## trigonal Mg2AsCl (P3m1), -1.2% biaxial strain in the (0001) plane
DFT-PBEsol results
strain perpendicular to the (0001) plane: 0.639 %

## tetragonal Ti2Ag (I4/mmm), on the lattice of Zr2Ag
optB88-vdW results
Fermi-surface average of vF: 2.859 10⁵ m/s

## alpha-quartz SiO2 (P3221), at 3 GPa
DFT-PBE results
electron effective mass: 0.48 mₑ
measured: SiO2 (amorphous): electron mass 0.5 m_e (film, tunnelling effective mass, thermally grown thin oxide, Fowler-Nordheim tunnelling)

## Mg2GeSiN4 (Pc), +2.25% uniaxial strain along [100]
PET-OMat-S (machine-learned potential) results
atomic volume: 12 Å^3/atom

## InGaAl4N6 (P3m1)
DFT-PBEsol results
electron effective mass: 0.29 mₑ

## monoclinic Na2CoAlO4 (C2/m), -2.4% uniaxial strain along [001]
DFT-PBEsol results
strain energy per atom: 5.226 meV/atom
uniaxial stress σ (positive in tension): -7.185 GPa

## trigonal Ga3Al3P2As4 (P3m1), +2.25% shear strain between [1-100] and [0001]
DFT-PBE results
remark: doubtful
electron effective mass: 0.11 mₑ

## Ba2MnCdO4 (P4/mmm)
DFT-PBE results
calculated band gap Eg: 0.0 eV

## SnPb3Se4 (Pm-3m)
DFT (LDA) results
enthalpy of formation: -0.5 eV per atom

## Mn2Ge2Se3Te (Pm), -1.6% uniaxial strain along [100]
rev-vdW-DF2 results
unit-cell parameter a: 3.924 Å
unit-cell parameter b: 3.975 Å
c-axis length: 11.29 Å
ρ_calc: 5.844 g/cm^3
avg. NN distance rNN: 2.681 Å
distance from selenium to the closest atom in its first coordination shell: 2.629 Å

## tetragonal ZrFe4Al8 (I4/mmm), spins ferromagnetic
DFT-PBEsol results
unit-cell parameter a: 8.511 Å
c-axis length: 4.934 Å
ρ_calc: 4.929 g/cm^3
avg. NN distance rNN: 2.532 Å
measured: ZrFe4Al8 (I4/mmm): a = 8.631, c = 5.015 Å

## trigonal GaGe2SbTe5 (P3m1), +0.75% biaxial strain in the (0001) plane
rVV10 results
strain perpendicular to the (0001) plane: -0.870 %

## monoclinic sulfur (C2/m)
MS2 results
Fermi-surface average of vF: 4.529 10⁵ m/s

## BiSb3Te6, isolated sheet
DFT (r2SCAN) results
E_vac − E_CBM: 4.1 eV

## Dion–Jacobson layered perovskite CsLaNb2O7, -1% uniaxial strain along [100]
RPBE results
calculated band gap Eg: 1.5 eV

## trigonal Co3Ni4Ge4 (P3m1)
MACE-MPA-0 (machine-learned potential) results
enthalpy of formation: -0.2 eV per atom